With GGA-PBEsol, we obtain for H diffusion along the Σ3 (111)[1-10] symmetric tilt grain boundary in fcc Cu (remark: the same calculation in r2SCAN missed its lab check) a H interstitial migration barrier along [1-10] of 0.40 eV and a H interstitial migration barrier along [11-2] of 0.40 eV.
Calculations on H diffusion along the Cu(111)/Al-terminated α-Al2O3(0001) coincidence interface (13:4 supercell match, relative rotation 13.9°, with the strain (-4.2% and -4.2%) applied to Al2O3) with r²SCAN (remark: this method missed its lab check; an idealized interface; the cell's two interfaces act on each other across the thin layer) yield a H interstitial migration barrier along [-101] of 0.29 eV and a H interstitial migration barrier along [1-21] of 0.29 eV.